First-principles data

Si substituting for Al in Y3RhIn2Al3 [P31m] (1 in 9) was studied in r2SCAN, where its length of lattice vector a equals 7.157 Å, its c-axis length equals 4.393 Å, its doped-site bond distance d_avg, averaged over the 6 nearest neighbours equals 2.747 Å and its volume change per atom equals -0.669 %.
Within r2SCAN, GeSiO₄ [I4₁md] is found to have a length of lattice vector a of 6.081 Å and a c-axis length of 5.544 Å.